Calculations on the NaIBr2 (11-20) surface (P63/mmc) (11.5 Å film) with DFT (r2SCAN) yield an ionization energy of 6.09 eV.
Calculations on the Cs2AgAuCl2Br4 (100) surface (I4/mmm) (15.1 Å film) with DFT (PBEsol) yield an ionization energy of 6.06 eV.